DFT (r2SCAN) run on InGaZnO4 in a low-density amorphous state at 5.24 g/cm³, In atom (neighbours O at 2.08, 2.09, 2.16 and 2.16 Å; H at 1.87 Å; nearest metal Ga at 3.17 Å; 1.87 Å from the defect) at an O vacancy holding one H (charge +1; as H on metal; the missing O was bonded to 2 In and 1 Ga; nearest metals In at 2.0 Å, Ga at 2.0 Å, In at 2.1 Å, Ga at 3.0 Å and In at 3.5 Å) (remark: not checked against measurements; a learned potential made the glass; without the cell's charged background, about 0.2 eV higher per unit of positive charge; with the core hole its sign may differ) finished: initial-state In 1s binding-energy shift (relative to its element's mean in the defect-free film) = 0.29 eV, initial-state In 1s binding-energy shift (relative to the same atom without the defect) = 0.16 eV